DFT results

Within ωB97M-V//r2SCAN+rVV10, GaMe3 adsorbed on hydroxylated monoclinic ZrO2(-111), with 2.3 terminal OH, 2.3 bridging OH and 2.3 H2O per nm² (non-dissociative adsorption, θ = 0.75 nm⁻²) (remark: not checked against measurements; a bond of the surface opens) is found to have an energy of adsorption, negative when adsorption is favorable of -1.10 eV.
Within r2SCAN on r2SCAN+rVV10 geometries, a C atom (in C6H17N2OZr; bonded to 3 H and C; one of 2 alike) of the adsorbed product of the step O-Zr(NEtMe)3* + H2O → O-Zr(NEtMe)2(OH)* + HNEtMe (earlier: Zr(NEtMe)4 binds at O-H and loses NEtMe as HNEtMe) on hydroxyl-terminated hexagonal La₂O₃(0001) with a surface OH density of 10.0 nm⁻² (surface coverage 0.83 nm⁻²) (remark: one of several forms of this termination; the surface is metastable, as it has a lower form; the product may have lower forms) is found to have a ground-state Bader charge of C of -0.01 e.
Within LAK on r2SCAN geometries, a Ga atom (bonded to 4 O; 3.11 Å from the defect) at interstitial H (charge +1; as a hydroxyl; nearest metals Ga at 2.3 Å, Zn at 2.4 Å, Zn at 2.4 Å, Ga at 2.7 Å and Ga at 3.0 Å) in amorphous indium gallium zinc oxide with an atomic ratio of In:Ga:Zn = 1:4:1 (remark: such values missed their lab check; a learned potential made the glass) is found to have a ⁷¹Ga C_Q of -12.4 MHz.
Within DFT-PBEsol, the band of the N-H stretch of hydrogen-bonded NH2 bonded to Hf and Si (one mode per cell) at the reacting site before the step N-H* + N-HfCl3* → (N)2HfCl2* + HCl (earlier: HfCl4 binds at N-H and loses Cl as HCl) on β-Si₃N₄(0001) with 6.0 NH₂/nm² and 6.0 NH/nm² (slab model with a cell area of 1.5 nm²) is found to have an average length of the bonds undergoing the stretching vibration of 1.041 Å.
A substitutional Pt impurity (Pt_C) in diamond (carbon) (net spin moment: 0 μB for charge 0, 1 μB for charge -1, metastable defect configuration for charge -1) was studied in DD-r2SCAN (remark: the spin is unsure), where its (0/−) thermodynamic transition level above the valence band edge equals 4.10 eV and its (0/−) thermodynamic transition level below the conduction band edge equals 1.49 eV.
atomic Co adsorbed on Co/Si-terminated CoSi(100) precovered with 15.4 Si per nm² (periodic surface cell of 1.56 square nanometres) was studied in optB88-vdW//rev-vdW-DF2 (remark: the same calculation in rev-vdW-DF2 missed its lab check on clean surfaces; the surface itself rearranges; the layer is metastable), where its formation energy, Co(s) reference equals -0.85 eV.
Within LAK on r2SCAN geometries, an H atom (neighbours Zn at 1.75 Å (which has 3 O), Zn at 1.80 Å (3 O), In at 2.10 Å (5 O); nearest O at 2.67 and 2.69 Å) at an O vacancy holding two H (charge 0; as two H on metals; the missing O was bonded to 1 In and 3 Zn; nearest metals Zn at 1.9 Å, Zn at 2.0 Å, In at 2.1 Å, Zn at 2.7 Å and Zn at 2.9 Å) in non-crystalline In-Zn oxide of metal composition In:Zn = 1:2 (remark: such values missed their lab check, which had only other elements; a learned potential made the glass) is found to have a ²H QCC (C_Q) of -0.038 MHz and a quadrupolar asymmetry of 0.71.
An O atom (bonded to 1 In and 3 Zn; 3.73 Å from the defect) at interstitial H (charge +1; as a hydroxyl; nearest metals Zn at 2.3 Å, Zn at 2.3 Å, Zn at 2.6 Å, Zn at 2.9 Å and In at 3.0 Å) in non-crystalline In-Zn oxide of metal composition In:Zn = 1:1 was studied in DFT-r2SCAN (remark: such values missed their lab check; a learned potential made the glass), where its nuclear quadrupole coupling constant C_Q of ¹⁷O equals 2.28 MHz and its quadrupolar asymmetry equals 0.77.
wurtzite ZnS with 33.3% Cd on the cation sublattice (relaxed lattice parameters and positions (zero stress), one Zn₃₂Cd₁₆S₄₈ SQS, no configurational averaging) was studied in DFT (LDA) (remark: not checked against measurements), where its longitudinal sound velocity v_33^D equals 5.49 km s⁻¹.
Co substituting for Ti at the coincidence interface of C54 TiSi2(001) with Ti-terminated TiN(111) (one solute atom per 1.38 nm², matched at 7:19 surface cells, rotated by 4.2°, TiN strained by -3.1% and -3.6%, with a the shortest axis and c the longest) was studied in DFT-r2SCAN (remark: this method missed its lab check; an idealized interface, with no sites tried inside the TiN; the host has moments that may be an artifact; the interface was relaxed in a higher electronic state; the fracture surfaces are metastable; the conductor would break within itself first), where its change in ideal work of separation per segregant atom, Rice-Wang thermodynamic model, segregant on the TiN fracture surface (negative if embrittling) equals 1.81 eV and its solute-induced change in the work of separation per unit area, with the solute left on the TiN fracture surface equals 0.21 J m⁻².
an O vacancy near an interface of the ZrO₂/SiO₂/Si(001) stack (1.8 Å into amorphous ZrO₂ from interface 3 (the second SiO₂/ZrO₂ interface), site bonded to 3 Zr) was studied in DFT-HSE06 (remark: one site in one model), where its net spin polarization N↑ − N↓ in charge state +1 equals 1 Bohr magnetons, its shortest distance between Zr atoms on opposite sides of the vacancy, charge state +1 equals 3.36 Å and its largest atomic Hirshfeld spin population, on Zr, charge state +1 equals 0.32 Bohr magnetons.
A surface Ga atom (bonded to 3 O, and to O of the adsorbate; 0.1 Å below the adsorbate-free surface's top heavy atom) beside the adsorbed product of the step H2O → OH* + H* (H2O dissociates at a bond to H) on bare (010)-oriented β-Ga₂O₃ surface (surface coverage 0.73 nm⁻²) was studied in HSE06 ΔSCF on r2SCAN+rVV10 geometries (remark: its lab check passed, but had no case like this; the surface is metastable, as it has a lower form; the product may have lower forms), where its binding energy offset of the gallium 2p3/2 photoemission peak from the substrate's own peak equals 0.77 eV.
The band of the umbrella of CH3 bonded to C (2 modes per cell) at the reacting site after the step O-H* + Hf(MeCp)2Me(OMe) → O-Hf(MeCp)2Me* + MeOH on SiO₂(101) (α-cristobalite, 4.9 single silanols/nm²) (slab model with a cell area of 1.6 nm²) was studied in rev-vdW-DF2 (remark: not checked against measurements; the product may have lower forms), where its IR intensity per cell with the field normal to the surface equals 0.4 km/mol.
Within r2SCAN molecular dynamics, the recoil ejection of SiI from the surface of Si(111), with one H on each top Si atom, then modified (H replaced by I: 0.9 per nm²) (kick along the outward normal to the group SiI as a whole, which has 3 Si-Si bonds to the surface and whose Si lies 2.49 Å below the highest atom, 1.15 nm² cell at 0 K) (remark: not checked against measurements; it's so stretched that it may come apart) is found to have an outward translational energy of desorbed SiI (estimated, 30.81 eV recoil) of 19.43 eV and an outward translational energy of desorbed SiI (estimated, 34.38 eV recoil) of 24.45 eV.
Within RPBE, ordered Co-for-Ti substitution (1 per 8 Ti sites) in titanium mononitride (TiN) [Fm-3m] (neutral Ti7CoN8 cell of symmetry Fm-3m, in tension along [100], other stresses relaxed) (remark: not checked against measurements; earlier instabilities weren't tested; the pure host has one before its peak) is found to have an ideal tensile strength (first maximum of the true stress) of 25.9 GPa, a nominal tensile strain at the stress maximum of 15 % and a solute-induced relative change in the host's ideal strength in tension of -8.7 %.
Within DFT-HSE06, a pair made of a Zr atom occupying a Hf lattice site and an In atom occupying a Hf lattice site (Zr_Hf–In_Hf) in m-hafnium dioxide (charge 0, spin 1/2, about C1 symmetry, nucleus: In with 7 O at 2.09 to 2.49 Å, part of the defect, 2.49 Å from the atom with the most spin) is found to have a quadrupolar coupling constant C_Q of ¹¹⁵In of 165 MHz, a η_EFG of 0.25, a Voronoi spin population of the atom of 0.001 electrons, a l = 0 projected spin population in the atom's PAW sphere of -0.005 electrons, a p-orbital spin population in the atom's PAW sphere of -0.003 electrons and a d-orbital spin population in the atom's PAW sphere of 0.006 electrons.